At the r²SCAN+rVV10 on r²SCAN geometries level, (111) cleavage through a layer of interstitial C in Rh (#225) (4.0 C atoms/nm² (1 per 4 primitive surface cells), charge-neutral supercell, cleaved between atomic layers 2.19 Å apart) (remark: not checked against measurements; r2SCAN probably overstates the clean faces' magnetism) shows a change in the relaxed work of separation per C atom (its segregation energy from the crystal to the new surface, negative if it embrittles) of -0.74 eV, a relative change in the relaxed work of separation (from the pure crystal's) of -9.0 % and a relaxed work of separation (both faces together) of 4.84 J/m².